- tetragonal CoAl3 (100) surface (No. 136), film thickness 12.4 Å: PET-OMat-S (machine-learned potential) surface energy 1.81 J/m²
- orthorhombic Sr2Au2Sb (100) surface (No. 71), film thickness 11.4 Å: HSE (remark: doubtful: it includes the strain energy of another functional's geometry) surface energy 0.61 J/m²
- WRh3 (Pmmn), (001) surface, 14.2 Å film: rev-vdW-DF2 (remark: doubtful: it includes the strain energy of another functional's geometry) surface energy 2.83 J/m²
- orthorhombic VPt2Pd6 (100) surface (No. 69), film thickness 3.8 Å: HSE (remark: doubtful: it includes the strain energy of another functional's geometry) surface energy 1.60 J/m²
- cubic ScHfIrPd (110) surface (No. 216), film thickness 4.6 Å: HSE (remark: doubtful: it includes the strain energy of another functional's geometry) surface energy 1.47 J/m²
- tetragonal TaNb2Mo5 (100) surface (No. 139), film thickness 4.5 Å: PET-MAD-S 1.6 (machine-learned potential) surface energy 2.74 J/m²
- Au2AgAl (P4/mmm), (110) surface, 4.4 Å film: SOGGA (remark: doubtful: it includes the strain energy of another functional's geometry) surface energy 1.20 J/m²
- tetragonal BaAg2BSe4 (100) surface (No. 121), film thickness 10.2 Å: GGA-PBEsol surface energy 0.42 J/m²
- trigonal HgBi2 (0001) surface (No. 164), film thickness 10.7 Å: PET-MAD-S 1.6 (machine-learned potential) surface energy 0.90 J/m²
- half-Heusler TiRhSb (110) surface, film thickness 10.7 Å: r²SCAN+D3(BJ)-ATM surface energy 1.90 J/m²
- tetragonal TaMoN (101) surface (No. 129), film thickness 5.7 Å: optB88-vdW (remark: doubtful: it includes the strain energy of another functional's geometry) surface energy 3.53 J/m²
- monoclinic Pd6CuGa5 (001) surface (No. 10), film thickness 12.3 Å: PET-MAD-S 1.6 (machine-learned potential) surface energy 1.20 J/m²
- tetragonal CaTi2Ga4 (100) surface (No. 139), film thickness 10.2 Å: DFT-LDA (remark: doubtful: it includes the strain energy of another functional's geometry) surface energy 1.68 J/m²
- orthorhombic Hf2TaNbGe2 (001) surface (No. 71), film thickness 22.0 Å: vdW-DF-cx (remark: doubtful: it includes the strain energy of another functional's geometry) surface energy 2.10 J/m²
- Cs2CdAsH (P21/m), (100) surface, 21.7 Å film: PET-OMat-S+D3(BJ) (machine-learned potential) surface energy 0.16 J/m²
- CaAg2In (P63/mmc), (10-10) surface, 8.2 Å film: SOGGA (remark: doubtful: it includes the strain energy of another functional's geometry) surface energy 1.08 J/m²